DFT results

Formula  System  Functional  d_Al-C (mean, added atom–substrate bonds) [angstrom]  d_Cu-C (mean, added atom–substrate bonds) [angstrom]
D513 Cu2Al3(11-20) with one adsorbed C atom per cell  142 Å² surface supercell  r2SCAN  2.04  2.02